DFT results

| Compound | Symmetry | Case | Functional | Remark | Result |
|---|---|---|---|---|---|
| orthorhombic MgPtPd4 | Cmmm | - | r2SCAN+D3(BJ)-ATM | - | electronic DOS in a window of about ±0.4 eV centered on the Fermi energy 0.858 states/eV per atom |
| tetragonal Rb2TeAt6 | I4/m | point defect V_Rb^{0}, calculated in a cell of 36 atoms | r2SCAN meta-GGA | - | calculated maximum bandgap in the neighbourhood of the Fermi energy 1.311 eV; calculated occupied-unoccupied gap 0.000 eV |
| AuAgCu2 | Pmmm | neutral Cu-on-Ag antisite, 32-atom cell, from the pure elements | optPBE-vdW | doubtful: it includes the strain energy of another functional's geometry | defect formation enthalpy ΔHf -0.21 eV |
| rhombohedral BaPdAg2 | R-3m | - | PET-MAD-S 1.6 (machine-learned potential) | - | formation enthalpy -0.30 eV atom⁻¹ |
| FeSi-type CoSi | - | - | OFR2 | - | calculated occupied-unoccupied gap 0.000 eV |
| hexagonal RbAlPH | P63mc | (11-20) slab, slab thickness = 7.9 Å | HSE03 | doubtful: it includes the strain energy of another functional's geometry | surface energy σ 0.48 J m-2 |
| monoclinic InGa2Al2Sb5 | Cm | - | GGA-PBEsol | - | CBM effective mass 0.03 m_0 |
| tetragonal CaLa4Te5 | I4/mmm | (110) slab, slab thickness = 12.7 Å | r2SCAN meta-GGA | - | mean NN distance 3.179 angstrom; film thickness (nucleus to nucleus) 10.41 angstrom; min. internuclear distance 3.081 angstrom |
| Li5NBr2 | Immm | - | GGA-PBEsol | - | calculated maximum bandgap in the neighbourhood of the Fermi energy 2.165 eV; calculated occupied-unoccupied gap 2.165 eV |
| θ-TaN | P-6m2 | Sc substituting for Ta, 1 in 18 | HSE06 hybrid DFT | - | ΔE_sub 0.61 eV |
| Mg2HgZnSe4 | I-42m | (100) surface, 14.8 Å film | PET-OMat-S+D3(BJ) (machine-learned potential) | - | surface energy σ 0.88 J m-2 |
| In8P5Sb3 | Pm | As substituting for Sb (site 1 of 3), 1 in 6 | DFT-LDA | doubtful: it includes the strain energy of another functional's geometry | ΔE_sub -0.45 eV |
| rhombohedral AgCu3 | R-3m | (11-20) slab, slab thickness = 4.0 Å | EAM (force field) | - | surface energy σ 1.26 J m-2 |
| cubic SnTe2 | Pa-3 | (110) slab, slab thickness = 7.9 Å | r2SCAN meta-GGA | doubtful: the cells may differ in a second way, such as a distortion that only some of them made, so their differences needn't come from the stated change | electron affinity 4.40 eV |
| Fe3CoPd4Mn4Ni4 | P2/m | - | GGA-PBEsol | doubtful | electronic DOS in a window of about ±0.4 eV centered on the Fermi energy 1.111 states/eV per atom; spin polarization near the Fermi level -17.38 %; highest Γ-point phonon frequency of the simulation cell 308.3 cm^-1; highest spin moment of any atom 2.678 μ_B |
| monoclinic Sc3Au2Ga4 | C2/m | - | r2SCAN meta-GGA | - | mean atomic volume 18.2 A^3/atom |
| B2 RuAl | Pm-3m | Be substituting for Al, 12.5% Be | rev-vdW-DF2 | doubtful | electronic DOS in a window of about ±0.4 eV centered on the Fermi energy 0.829 states/eV per atom |
| tetragonal SrMg2PtIn | I4mm | (100) slab, slab thickness = 6.6 Å | GGA-PBEsol | - | electron work function 3.43 eV |
| rhombohedral V2HfTa2C5 | R3m | point defect v_Hf^{0}, 40-atom cell, μi = μi(pure element) | r2SCAN+SOC | - | defect formation enthalpy ΔHf 5.90 eV |
| tetragonal BaMgBiH | P4/nmm | (100) slab, slab thickness = 7.1 Å | DFT-LDA | - | electron affinity 3.06 eV |
| Pu4As3P | Pm-3m | Sb substituting for P, 1 in 4 | optPBE-vdW | - | electronic DOS in a window of about ±0.4 eV centered on the Fermi energy 2.884 states/eV per atom; spin polarization near the Fermi level 97.73 %; M_tot per cell 79.9 μ_B; highest spin moment of any atom 4.994 μ_B |
| OsO2Cl2 | - | point defect F_Cl in a sheet, sublattice concentration 1/8 | DFT-LDA | doubtful | electron work function 6.89 eV |
| triclinic BaCuP2O7 | P-1 | point defect Sr_Ba, sublattice concentration 1/4 | r2SCAN meta-GGA | - | M_tot per cell 4 μ_B; highest spin moment of any atom 0.734 μ_B |
| orthorhombic RuAl2 | Fddd | (100) slab, slab thickness = 8.2 Å | SCAN | doubtful: it includes the strain energy of another functional's geometry | surface energy σ 2.64 J m-2 |